{"formula": "Sc3Ni2B2N3", "sg": "I4/mmm", "xc": "r²SCAN", "shear elastic modulus [GPa]": 125, "tensile modulus [GPa]": 314, "Poisson's ratio": 0.26, "crystal density [g/cm^3]": 5.07, "bulk modulus (K) [GPa]": 214, "universal anisotropy index A^U": 0.32}
{"formula": "Ir3SnBa2O12", "sg": "C2", "xc": "r²SCAN", "cell volume per atom [A^3/atom]": 14.4}
{"formula": "Ga2Mg3", "sg": "Immm", "xc": "r²SCAN", "number of electrons in occupied 4s states per Ga atom": 1.5, "EF-referenced center of mass of the occupied Ga 4s partial DOS [eV]": -6.42, "number of electrons in occupied 4p states per Ga atom": 3.3, "EF-referenced center of mass of the occupied Ga 4p partial DOS [eV]": -2.81}
{"formula": "Zr3Ba4O10", "sg": "I4/mmm", "xc": "HSE06", "calculated direct gap Eg^dir [eV]": 4.89, "calculated fundamental gap including spin–orbit effects [eV]": 4.68}
{"formula": "C24H22Cl2N4O6", "sg": "P-1", "xc": "r²SCAN", "electronic band gap at the r2SCAN level without SOC [eV]": 1.64}
{"formula": "Ga3Y2Ge2", "sg": "C2/m", "xc": "r²SCAN", "average QTAIM charge of Y [e]": 1.57, "average QTAIM charge of Ga [e]": -0.33, "average QTAIM charge of Ge [e]": -1.07}
{"formula": "AlPdTh", "sg": "P-62m", "xc": "r²SCAN", "shear elastic modulus [GPa]": 41.9, "tensile modulus [GPa]": 112, "Poisson's ratio": 0.33, "crystal density [g/cm^3]": 9.46, "bulk modulus (K) [GPa]": 108, "universal anisotropy index A^U": 0.43}
{"formula": "AlZn2Au6", "sg": "C2/m", "xc": "r²SCAN", "K0 [GPa]": 128}
{"formula": "C16H20Br4CdN6O8", "sg": "P-1", "xc": "r2SCAN + spin-orbit coupling", "r²SCAN energy gap with spin-orbit interaction [eV]": 3.94}
{"formula": "Al9Pd2Y", "sg": "I41/amd", "xc": "r²SCAN", "unscreened intraband plasma energy [eV]": 3.48, "minimum unscreened plasma energy over polarizations [eV]": 3.04, "position of the lowest plasmon resonance [eV]": 15.96, "negative of the ratio of the real to the imaginary part of the permittivity at 633 nm": 0.49, "solar absorptance αs (opaque) [%]": 29, "T_lum (film thickness 10 nm) [%]": 16}
{"formula": "Ir5NiCr6", "sg": "Immm", "xc": "r²SCAN", "average QTAIM charge of Cr [e]": 0.90, "average QTAIM charge of Ni [e]": -0.31, "average QTAIM charge of Ir [e]": -1.02}
{"formula": "Ca3TeO4Br2", "sg": "Amm2", "xc": "r2SCAN shifted to the HSE06 gap", "absorption threshold for vertical transitions at α = 1 μm⁻¹ [eV]": 5.47, "calculated blueshift of the absorption onset from the bandgap [eV]": 0.78, "absorption threshold for vertical transitions at α = 10 μm⁻¹ [eV]": 5.67, "direct-transition absorption coefficient α(589 nm) [per μm]": 0.00, "ideal solar cell efficiency for a 0.5 μm thick absorber with direct absorption only [%]": 0.0}